{"compound": "monoclinic hafnium dioxide", "system": "copper–tin complex (Cu_i–Sn_Hf), charge +2, spin 1/2, about C1 symmetry, nucleus: Hf with 7 O at 2.04 to 2.23 Å and 1 Cu at 2.56 Å, 2.56 Å from the atom with the most spin", "method": "DD-PBE0 on HSE06 geometries", "remark": "hardly checked against measurements for such a metal; the isotropic part lacks core polarization", "Hf-177 isotropic HFCC [MHz]": -5.38, "dipolar ¹⁷⁷Hf hyperfine coupling constant T (A∥ = a_iso + 2T) [MHz]": -0.31}
{"compound": "corundum (aluminium oxide)", "system": "vacancy–hafnium complex (V_Al–Hf_Al), charge -3, spin 1/2, about C1 symmetry, nucleus: Hf with 6 O at 1.91 to 2.26 Å, part of the defect and with the most spin", "method": "r2SCAN on HSE06 geometries", "remark": "hardly checked against measurements for such a metal; the orbital term is left out, and may be large; the isotropic part lacks core polarization", "Hf-177 isotropic HFCC [MHz]": -114, "dipolar ¹⁷⁷Hf hyperfine coupling constant T (A∥ = a_iso + 2T) [MHz]": -17.2}
{"compound": "HfSiO4", "space_group": "I41/amd", "system": "Y on Hf's site, charge 0, spin 1/2, about C1 symmetry, nucleus: Hf with 8 O at 2.04 to 2.29 Å, 2.11 Å from the atom with the most spin", "method": "DD-PBE0 on HSE06 geometries", "remark": "the defect's images may have set the spin's place; the isotropic part lacks core polarization", "Hf-177 isotropic HFCC [MHz]": -18.6, "dipolar ¹⁷⁷Hf hyperfine coupling constant T (A∥ = a_iso + 2T) [MHz]": -0.68}
{"compound": "ordered Hf0.5Zr0.5O2", "space_group": "Pc", "system": "tungsten–lanthanum complex (W_Hf–La_Zr), polar orthorhombic phase, Hf and Zr in alternate (001) planes, charge -3, spin 1, about C1 symmetry, nucleus: Hf with 7 O at 2.06 to 2.24 Å, 3.34 Å from the atom with the most spin", "method": "HSE06", "remark": "hardly checked against measurements for such a metal; the isotropic part lacks core polarization", "Hf-177 isotropic HFCC [MHz]": -2.86, "dipolar ¹⁷⁷Hf hyperfine coupling constant T (A∥ = a_iso + 2T) [MHz]": 0.65}